{"formula": "monoclinic hafnium dioxide", "case": "N(i) center, energetically preferred configuration in each charge state", "xc": "DFT-HSE06", "remark": "not checked against measurements", "shift of the defect formation energy on -1.5% hydrostatic volume change, q = +3, Fermi level pinned at the valence band maximum [meV]": 135, "shift of the defect formation energy on +1.5% hydrostatic volume change, q = +3, Fermi level pinned at the valence band maximum [meV]": -189, "E_form(ε_biax = -2%) − E_form(ε_biax = 0), (001) plane, q = +3, E_F = E_V [meV]": 134, "E_form(ε_biax = +2%) − E_form(ε_biax = 0), (001) plane, q = +3, E_F = E_V [meV]": -289, "formation energy change ΔE_form at the VBM for defect charge +3 (uniaxial stress ∥ [100], -1% strain) [meV]": -35, "formation energy change ΔE_form at the VBM for defect charge +3 (uniaxial stress ∥ [100], +1% strain) [meV]": 20}